{"formula": "α-quartz O2Si", "sg": "P3221, No. 154", "case": "magnesium–lithium defect pair (Mg_{Si}–Li_{i}), M_tot = 1 μ_B at q = +2, M_tot = 2 μ_B at q = +1, metastable state at q = +1", "xc": "DFT-HSE06", "remark": "it has rearranged away from the named sites; the same atoms are lower as another defect; a lower electronic state was found; such values missed their lab check", "Franck–Condon energy EFC in final charge state +1, from the ground-state geometry of initial charge state +2 [eV]": 4.74}
{"formula": "clean m-HfO2(-111)", "case": "reaction SiH3(NiPr2) → SiH3* + NiPr2* (dissociative adsorption), A_cell = 1.31 nm²", "xc": "rev-vdW-DF2//r²SCAN+rVV10", "remark": "r2SCAN+rVV10 missed its lab check on barriers; a higher saddle may lie on the way", "barrier height ΔE‡ referenced to the adsorbed reactant state [eV]": 0.06, "TS energy relative to isolated reactants [eV]": -1.08, "reverse barrier [eV]": 0.03, "overall reaction barrier, taken as the largest uphill energy difference from any earlier to any later state [eV]": 0.06}
{"formula": "hexagonal CSi", "sg": "P63mc, No. 186", "case": "wurtzite, (0001)[2-1-10] shear, all other stress components relaxed", "xc": "DFT-PBEsol", "true shear stress at a shear strain of 21% [GPa]": 26.4, "true shear stress at a shear strain of 24.5% [GPa]": 28.8, "true shear stress at a shear strain of 28% [GPa]": 30.3, "true shear stress at a shear strain of 31.5% [GPa]": 30.6, "true shear stress at a shear strain of 35% [GPa]": 29.7}
{"formula": "β-Ga2O3", "sg": "C2/m, No. 12", "case": "beryllium–carbon defect pair (BeGa–CO), lowest formation energy configuration for each q", "xc": "DD-r²SCAN", "remark": "the pair may not be bound; not checked against measurements", "lowest eigenvalue of the elastic dipole tensor in charge state -1, with the Fermi level at the VBM (positive for lattice expansion) [eV]": -14.6, "P2 (principal elastic dipole components ordered P1 ≤ P2 ≤ P3, positive = expansive), q = -1, EF = E_VBM [eV]": 3.3, "P_max(q = -1, EF = E_VBM), largest eigenvalue of the elastic dipole tensor (positive = expansion) [eV]": 4.9}
{"formula": "Ru(0001), with a quarter layer of O in hcp hollows (2×2)", "case": "recoil ejection of Ru from the surface, kick along the outward normal to the Ru atom, which has 10 Ru-Ru and 1 Ru-O bonds to the surface and lies 1.14 Å below the highest atom, 1.01 nm² cell at 0 K, one trajectory after a recoil of 9.66 eV", "xc": "r²SCAN molecular dynamics", "peak restoring force on Ru [eV/Å]": 4.01, "vertical rise Δz of Ru at maximum force [Å]": 0.49, "ejection angle from the surface normal as the Ru clears the surface [°]": 14, "tangential kinetic energy of the ruthenium atom as it breaks free of the surface [eV]": 0.04, "kinetic energy of the substrate when Ru clears the surface [eV]": 0.51, "maximum substrate atom displacement at the moment of Ru escape [Å]": 0.23}
{"formula": "gas-phase dissociative ionization e⁻ + VEt4 → VEt3⁺ (rearranged) + C2H5 + 2 e⁻", "xc": "PBE0-D3(BJ)//ωB97X-D3(BJ)", "remark": "not checked against measurements", "Eth (thermochemical, 0 K) [eV]": 8.14}
{"formula": "θ-Al2O3", "sg": "C2/m, No. 12", "case": "magnesium-on-aluminum substitution (MgAl), Al site with O coordination number 6 and average bond distance 1.93 Å, supercell moment 1 μB for charge 0, 0 μB for charge -1", "xc": "HISS + one-dimensional multiphonon theory with HSE06 coupling", "remark": "from an extrapolated curve; near or past the s-wave limit, so it only shows fast capture; such values missed their lab check badly, and real capture can be far faster", "hole trapping cross-section at 300 K, direct multiphonon mechanism, trap charge -1 before capture [cm²]": 8.7e-12}
{"formula": "a-InGaZnO (In:Ga:Zn = 2:1:3)", "case": "Zn atom (bonded to 4 O; to 5 O without the defect; 2.17 Å from the defect) at an O vacancy with one H 3.7 Å away (charge +1; as H on metal; the missing O was bonded to 3 In and 2 Zn; the metals nearest to the vacant site are Zn at 2.2 Å, In at 2.2 Å, In at 2.3 Å, In at 2.5 Å and Zn at 2.5 Å)", "xc": "DFT-r2SCAN", "remark": "not checked against measurements; a learned potential made the glass; without the cell's charged background, about 0.2 eV higher per unit of positive charge; with the core hole its sign may differ", "initial-state Zn 1s binding energy relative to the average for zinc in the defect-free film [eV]": 0.24, "ΔEB(Zn 1s, initial state) with respect to the same site in the defect-free cell [eV]": 0.46}